Computed values

Formula; Symmetry; Case; Method; Remark; Result
clean m-HfO₂(1̄11); -; F atom (bonded to 2 Hf of the surface) of the adsorbed product of the step WF6 → WF5* + F*, coverage 0.76 × 10¹⁴ cm⁻²; r²SCAN ΔSCF on r²SCAN+rVV10 geometries; "not checked against measurements; the product may have lower forms"; "F 1s XPS chemical shift referenced to the F atom bonded to W in the free WF₆ molecule -4.00 eV; ΔBE_initial(F 1s) vs. F bonded to W in WF₆(g) -2.65 eV; F 1s BE shift due to final-state effects, referenced to F bound to W in WF₆ vapor -1.35 eV"
pristine copper (100) substrate; -; "F atom (bonded to 2 Cu of the surface; F-surface Cu 2.05 to 2.10 Å; one of 2 alike) of reacted SF6 (split into F3S (with no bond to the surface) and 3 × F (on Cu)), coverage 0.99 × 10¹⁴ cm⁻²"; r²SCAN ΔSCF on r²SCAN+rVV10 geometries; "not checked against measurements; other products may be lower"; "F 1s binding energy shift relative to F bonded to S in gas-phase SF₆ (work function of the adsorbate-free surface added) -6.68 eV; F 1s BE shift, initial-state part (adsorbate-free surface WF added, reference: F bonded to S in gas-phase SF₆) -2.54 eV; F 1s BE shift due to final-state effects, referenced to F bound to S in SF₆ vapor (WF of the adsorbate-free surface added to the BE) -4.14 eV"
monoclinic ZrO2; P21/c; F on O's site next to Mg on Zr's site, charge -1, on the O site with 3 Zr at 2.05 to 2.16 Å, atom: F with 1 Mg at 2.17 Å, 2 Zr at 2.17 to 2.26 Å and 4 O at 2.57 to 2.78 Å, part of the defect; r²SCAN ΔSCF; such values missed their lab check, which had only other elements; "F 1s core-level binding energy shift relative to substitutional F on the O site in charge state +1 -0.92 eV; initial-state component of the F 1s XPS chemical shift, referenced to fluorine substituting for oxygen in the +1 charge state -0.97 eV; final-state contribution to the F 1s core-level shift relative to F on the O site in charge state +1 0.05 eV"
bare GaN(10-10); -; "F atom (bonded to Mo; F-Mo 1.85 Å) of intact adsorbed MoF6, coverage 1.01 per nm²"; PBEsol ΔSCF on r²SCAN+rVV10 geometries; "not checked against measurements; less sure, as electrons probably drifted into a level that the hole pulls down"; F 1s XPS chemical shift referenced to the F atom bonded to Mo in the free MoF₆ molecule -3.95 eV